vdW-DF-C09 run on CrMn₂Mo₃V₆ (space group No. 65) (remark: doubtful: it includes the strain energy of another functional's geometry) finished: mixing energy relative to V₂MoCr and V₂MoMn in the P4/mmm structure = -6.124 meV per atom